First-principles data

## Ga-Zn-O in the amorphous phase (Ga:Zn at. ratio 1:1), O atom (bonded to 2 Ga and 1 Zn; 2.93 Å from the defect) at an O vacancy holding two H (charge +2; as one H on metal and a hydroxyl; the missing O was bonded to 2 Ga and 1 Zn; nearest metals Ga at 1.8 Å, Zn at 2.2 Å, Ga at 2.9 Å, Zn at 3.1 Å and Ga at 3.2 Å)
r²SCAN results
remark: such values missed their lab check; a learned potential made the glass
¹⁷O quadrupole coupling C_Q (eQV_zz/h): 5.04 MHz
η (EFG): 0.49

## In-Zn-O in the amorphous phase (In:Zn at. ratio 5:1), O atom (bonded to 3 In; to 4 In without the defect; 3.82 Å from the defect) at interstitial H (charge -1; as a hydroxyl; nearest metals In at 2.6 Å, In at 2.8 Å, In at 2.8 Å, In at 2.8 Å and In at 2.8 Å)
LAK on r²SCAN geometries results
remark: such values missed their lab check; a learned potential made the glass; it may ionize in a larger cell; metals trap two of the electrons, and in HSE06 such forms are almost never as stable as charge +1; includes a lasting rearrangement of the glass
¹⁷O quadrupole coupling C_Q (eQV_zz/h): 4.67 MHz

## amorphous In-Ga oxide (In:Ga = 1:5), O atom (bonded to 3 In and 1 Ga; 3.10 Å from the defect) at interstitial H (charge +1; as a hydroxyl; nearest metals Ga at 2.3 Å, In at 2.4 Å, Ga at 2.5 Å, In at 2.7 Å and Ga at 2.8 Å)
LAK on r²SCAN geometries results
remark: such values missed their lab check; a learned potential made the glass
¹⁷O quadrupole coupling C_Q (eQV_zz/h): -2.15 MHz

## amorphous In-Zn oxide (In:Zn = 2:1), O atom (neighbours In at 2.12 Å (which has 5 O), In at 2.13 Å (5 O), In at 2.42 Å (5 O), In at 2.49 Å (6 O); 2.44 Å from the defect) at an O vacancy (charge +2; the missing O was bonded to 4 In; nearest metals In at 2.4 Å, In at 2.4 Å, In at 2.7 Å, In at 2.9 Å and Zn at 3.6 Å)
LAK on r²SCAN geometries results
remark: such values missed their lab check; a learned potential made the glass
¹⁷O quadrupole coupling C_Q (eQV_zz/h): 4.23 MHz
η (EFG): 0.29

## In-Zn-O in the amorphous phase (In:Zn at. ratio 1:2), O atom (bonded to 1 In and 3 Zn; 3.25 Å from the defect) at an O vacancy (charge +2; the missing O was bonded to 1 In and 3 Zn; nearest metals Zn at 2.1 Å, Zn at 2.3 Å, In at 2.6 Å, Zn at 2.9 Å and Zn at 2.9 Å)
HSE06 on r²SCAN geometries results
remark: such values missed their lab check; a learned potential made the glass
¹⁷O quadrupole coupling C_Q (eQV_zz/h): -1.96 MHz

## Ga-Zn-O in the amorphous phase (Ga:Zn at. ratio 1:5), O atom (bonded to 4 Zn at 1.89 to 2.10 Å), defect-free, quenched sample 4
HSE06 on r²SCAN geometries results
remark: such values missed their lab check; a learned potential made the glass
¹⁷O quadrupole coupling C_Q (eQV_zz/h): -2.96 MHz

## In-Ga-O in the amorphous phase (In:Ga at. ratio 2:1), O atom (bonded to 3 Ga at 1.89 to 2.01 Å), defect-free, quenched sample 8
HSE06 on r²SCAN geometries results
remark: such values missed their lab check; a learned potential made the glass
¹⁷O quadrupole coupling C_Q (eQV_zz/h): 5.54 MHz

## Ga-Zn-O in the amorphous phase (Ga:Zn at. ratio 2:1), O atom (bonded to 2 Ga and 1 Zn; 3.51 Å from the defect) at interstitial H (charge -1; as H on metal; nearest metals Ga at 1.6 Å, Ga at 3.3 Å, Ga at 3.4 Å, Ga at 3.5 Å and Ga at 3.5 Å)
r²SCAN results
remark: such values missed their lab check; a learned potential made the glass; usually not the lowest form at this charge
¹⁷O quadrupole coupling C_Q (eQV_zz/h): 5.20 MHz
η (EFG): 0.71

## amorphous In-Ga-Zn oxide (In:Ga:Zn = 1:1:2), O atom (neighbours Zn at 1.92 Å (which has 3 O), Ga at 1.93 Å (4 O), Zn at 2.11 Å (5 O), In at 2.17 Å (6 O); 2.55 Å from the defect) at an O vacancy holding one H (charge -1; as H on metal; the missing O was bonded to 1 In, 1 Ga and 2 Zn; nearest metals In at 1.7 Å, Zn at 2.1 Å, Zn at 2.2 Å, Ga at 2.6 Å and Ga at 3.5 Å)
r²SCAN results
remark: such values missed their lab check; a learned potential made the glass; metals trap two of the electrons, and in HSE06 such forms are almost never as stable as charge +1; the sign means little, as η is near 1
¹⁷O quadrupole coupling C_Q (eQV_zz/h): -1.88 MHz
η (EFG): 0.85

## In-Ga-O in the amorphous phase (In:Ga at. ratio 1:1), O atom (bonded to 1 In and 2 Ga at 1.88 to 2.09 Å), defect-free, quenched sample 5
HSE06 on r²SCAN geometries results
remark: such values missed their lab check; a learned potential made the glass
¹⁷O quadrupole coupling C_Q (eQV_zz/h): 4.73 MHz

## In-Zn-O in the amorphous phase (In:Zn at. ratio 1:3), O atom (bonded to 1 In and 3 Zn; 2.90 Å from the defect) at an O vacancy with one H 3.4 Å away (charge -1; as H on metal; the missing O was bonded to 4 Zn; the metals nearest to the vacant site are In at 1.8 Å, Zn at 1.9 Å, Zn at 1.9 Å, Zn at 2.7 Å and Zn at 3.1 Å)
LAK on r²SCAN geometries results
remark: such values missed their lab check; a learned potential made the glass; it may ionize in a larger cell; metals trap two of the electrons, and in HSE06 such forms are almost never as stable as charge +1
¹⁷O quadrupole coupling C_Q (eQV_zz/h): -2.02 MHz

## Ga-Zn-O in the amorphous phase (Ga:Zn at. ratio 5:1), O atom (bonded to 2 Ga and 1 Zn; 2.94 Å from the defect) at an O vacancy holding one H (charge -1; as H on metal; the missing O was bonded to 3 Ga; nearest metals Ga at 1.8 Å, Ga at 1.8 Å, Ga at 1.9 Å, Zn at 3.6 Å and Ga at 3.6 Å)
r²SCAN results
remark: such values missed their lab check; a learned potential made the glass; metals trap two of the electrons
¹⁷O quadrupole coupling C_Q (eQV_zz/h): 5.61 MHz
η (EFG): 0.30

## amorphous phase of In-Ga-Zn-O with 3:1:1 cation stoichiometry, O atom (bonded to 3 In and 1 Zn; 3.56 Å from the defect) at interstitial H (charge -1; as a hydroxyl; nearest metals Zn at 2.5 Å, In at 2.6 Å, In at 2.6 Å, Ga at 2.6 Å and In at 2.9 Å)
LAK on r²SCAN geometries results
remark: such values missed their lab check; a learned potential made the glass; metals trap two of the electrons, and in HSE06 such forms are almost never as stable as charge +1; includes a lasting rearrangement of the glass
¹⁷O quadrupole coupling C_Q (eQV_zz/h): 1.57 MHz

## amorphous In-Ga oxide (In:Ga = 1:2), O atom (bonded to 1 In and 2 Ga; 2.34 Å from the defect) at an O vacancy holding two H (charge +2; as one H on metal and a hydroxyl; the missing O was bonded to 1 In and 2 Ga; nearest metals Ga at 1.9 Å, In at 2.2 Å, Ga at 2.5 Å, Ga at 2.8 Å and Ga at 3.6 Å)
LAK on r²SCAN geometries results
remark: such values missed their lab check; a learned potential made the glass
¹⁷O quadrupole coupling C_Q (eQV_zz/h): 5.19 MHz

## amorphous phase of In-Ga-Zn-O with 1:3:2 cation stoichiometry, O atom (bonded to 2 Ga and 1 Zn; 2.61 Å from the defect) at interstitial H (charge -1; as H on metal; nearest metals Ga at 1.8 Å, In at 2.1 Å, Ga at 2.5 Å, Zn at 2.6 Å and Ga at 2.6 Å)
r²SCAN results
remark: such values missed their lab check; a learned potential made the glass; usually not the lowest form at this charge
¹⁷O quadrupole coupling C_Q (eQV_zz/h): 5.86 MHz
η (EFG): 0.68

## amorphous In-Ga-Zn oxide (In:Ga:Zn = 1:4:1), O atom (neighbours Ga at 1.84 Å (which has 4 O), Ga at 1.88 Å (5 O), Zn at 1.94 Å (5 O); 2.48 Å from the defect) at interstitial H (charge -1; as H on metal; nearest metals Ga at 1.7 Å, Ga at 1.8 Å, Ga at 2.7 Å, Ga at 2.9 Å and Zn at 3.2 Å)
LAK on r²SCAN geometries results
remark: such values missed their lab check; a learned potential made the glass; usually not the lowest form at this charge
¹⁷O quadrupole coupling C_Q (eQV_zz/h): 5.06 MHz
η (EFG): 0.64